Simulation summary

compound; system; functional; remark; result
the reaction CH4* → CH3* + H* on Si/Ti-terminated Ti5Si3(0001); -; harmonic transition-state theory on rev-vdW-DF2; "this method missed its lab check on barriers; the program warned about an electronic state"; "log10 of the forward rate constant in s⁻¹ (200 °C) 8.2; log10 of the forward rate constant in s⁻¹ (300 °C) 8.7; log10 of the forward rate constant in s⁻¹ (400 °C) 9.1; log10 of the backward rate constant in s⁻¹ (300 °C, per site at unit coverages) -6.3; log10 of the reaction probability per collision from the gas (300 °C) -3.3"
SiH₂Br₂* → SiH₂Br* + Br* elementary reaction on Si-terminated ZrSi₂ ((021) facet, axes c < a < b); -; harmonic transition-state theory on r2SCAN+rVV10//rev-vdW-DF2; "the same calculation in rev-vdW-DF2 missed its lab check on barriers; the saddle is mainly another motion than the bond's breaking"; "log10 of the forward rate constant in s⁻¹ (200 °C) 10.5; log10 of the forward rate constant in s⁻¹ (300 °C) 10.9; log10 of the forward rate constant in s⁻¹ (400 °C) 11.2; log10 of the backward rate constant in s⁻¹ (300 °C, per site at unit coverages) -5.1; log10 of the reaction probability per collision from the gas (300 °C) -1.6"
the reaction CH2NH* → CH2N* + H* on Al-terminated NiAl(100); -; harmonic transition-state theory on rev-vdW-DF2; this method missed its lab check on barriers; "log10 of the forward rate constant in s⁻¹ (200 °C) -3.9; log10 of the forward rate constant in s⁻¹ (300 °C) -0.8; log10 of the forward rate constant in s⁻¹ (400 °C) 1.3; log10 of the backward rate constant in s⁻¹ (300 °C, per site at unit coverages) 0.7; log10 of the reaction probability per collision from the gas (300 °C) 0.0"
the reaction Ru(C2H5)Cp(CO)2* + O* → Ru(cyclo[CCHCHCHCH])(C2H5)(CO)2* + OH* on Ru(0001) precovered with 7.5 O per nm²; 1.59 nm² cell; harmonic transition-state theory on optB88-vdW//rev-vdW-DF2; "the same calculation in rev-vdW-DF2 missed its lab check on clean surfaces' barriers; an adsorbed state may be short-lived; may be too fast, as any rise to the separated fragments isn't counted"; "log10 of the forward rate constant in s⁻¹ (200 °C, per site at unit coverages) 4.2; log10 of the forward rate constant in s⁻¹ (300 °C, per site at unit coverages) 5.6; log10 of the forward rate constant in s⁻¹ (400 °C, per site at unit coverages) 6.7"
the reaction Al(N(CH3)3)* → Al* + N(CH3)3* on Al/Cu-terminated η2-CuAl(001) (axes b < c < a); -; harmonic transition-state theory on r2SCAN+rVV10//rev-vdW-DF2; the same calculation in rev-vdW-DF2 missed its lab check on barriers; "log10 of the forward rate constant in s⁻¹ (200 °C) 4.4; log10 of the forward rate constant in s⁻¹ (300 °C) 6.0; log10 of the forward rate constant in s⁻¹ (400 °C) 7.1; log10 of the backward rate constant in s⁻¹ (300 °C, per site at unit coverages) 5.5"
AlH(dmap)* → AlH* + dmap* step on the Al-terminated (101̄1) facet of Ni₂Al₃; dmap: 1-dimethylamino-2-propoxide; harmonic transition-state theory on r2SCAN+rVV10//rev-vdW-DF2; "the same calculation in rev-vdW-DF2 missed its lab check on barriers; DFT didn't follow the whole path"; "log10 of the forward rate constant in s⁻¹ (200 °C) 0.6; log10 of the forward rate constant in s⁻¹ (300 °C) 2.8; log10 of the forward rate constant in s⁻¹ (400 °C) 4.3; log10 of the backward rate constant in s⁻¹ (300 °C, per site at unit coverages) 1.8"
H transfer from adsorbed HCOOH to adsorbed acac, giving Hacac* + HCOO*, on Ir(100); Hacac: acetylacetone (enol), acac: acetylacetonate; harmonic transition-state theory on optB88-vdW//rev-vdW-DF2; "the same calculation in rev-vdW-DF2 missed its lab check on barriers; the barrier may be too low, as DFT didn't follow the whole path; a lower minimum lies just before the saddle"; "log10 of the forward rate constant in s⁻¹ (200 °C, per site at unit coverages) 10.9; log10 of the forward rate constant in s⁻¹ (300 °C, per site at unit coverages) 10.9; log10 of the forward rate constant in s⁻¹ (400 °C, per site at unit coverages) 10.9"
surface reaction CH₃CH(CH₃)OH* → CH₃C(CH₃)OH* + H* over Rh(111) in the presence of 1.9 adsorbed acac groups per nm²; 1.57 nm² cell, acac: acetylacetonate; harmonic transition-state theory on r2SCAN+rVV10//rev-vdW-DF2; "the same calculation in rev-vdW-DF2 missed its lab check on clean surfaces' barriers; the barrier may be too high, as the path starts above the reactants' lowest state; the slab's lower magnetic state isn't used; may be too fast, as any rise to the separated fragments isn't counted"; "log10 of the forward rate constant in s⁻¹ (200 °C) 1.9; log10 of the forward rate constant in s⁻¹ (300 °C) 3.9; log10 of the forward rate constant in s⁻¹ (400 °C) 5.2"
reaction Sc(Me-amd)Cp2* → Sc(Me-amd)(Cp)* + (Cp)* on Al/Sc-terminated Al3Sc(111) precovered with 2.0 (Cp) per nm²; 2.03 nm² cell, Me-amd: N,N'-dimethylacetamidinate; harmonic transition-state theory on rev-vdW-DF2; "this method missed its lab check on clean surfaces' barriers; the path may rise further; only an estimate, as no saddle converged; may be too fast, as any rise to the separated fragments isn't counted"; "log10 of the forward rate constant in s⁻¹ (200 °C) 4.7; log10 of the forward rate constant in s⁻¹ (300 °C) 5.9; log10 of the forward rate constant in s⁻¹ (400 °C) 6.8"
SiIN(CH₃)₂(ads) → N(CH₃)₂(ads) + SiI(ads) on Mo/Si-terminated t-MoSi₂(110); -; harmonic transition-state theory on r2SCAN+rVV10//rev-vdW-DF2; "the same calculation in rev-vdW-DF2 missed its lab check on barriers; an adsorbate has partly split"; "log10 of the forward rate constant in s⁻¹ (200 °C) 2.2; log10 of the forward rate constant in s⁻¹ (300 °C) 4.2; log10 of the forward rate constant in s⁻¹ (400 °C) 5.7"
the reaction SiBr2I* → SiBr2* + I* on Sc/Si-terminated ScSi(010) (axes c < a < b); -; harmonic transition-state theory on RPBE//rev-vdW-DF2; "the saddle is mainly another motion than the bond's breaking; further bonds break past the saddle"; "log10 of the forward rate constant in s⁻¹ (200 °C) 11.1; log10 of the forward rate constant in s⁻¹ (300 °C) 11.4; log10 of the forward rate constant in s⁻¹ (400 °C) 11.6; log10 of the backward rate constant in s⁻¹ (300 °C, per site at unit coverages) 0.0"
CoH(PF₃)₄* → CoH(PF₃)₃* + PF₃* step on Si-terminated CoSi₂(111) already holding 4.0 CH₃* per nm²; slab area 1.49 × 10⁻¹⁴ cm² per cell; harmonic transition-state theory on RPBE//rev-vdW-DF2; "the barrier may be too high, as the path starts above the reactants' lowest state; the layer rearranges into a higher form than its reference, and a lower one may exist; may be too fast, as any rise to the separated fragments isn't counted; the reactant is unbound in this method, so this means little"; "log10 of the forward rate constant in s⁻¹ (200 °C) -9.1; log10 of the forward rate constant in s⁻¹ (300 °C) -5.1; log10 of the forward rate constant in s⁻¹ (400 °C) -2.3"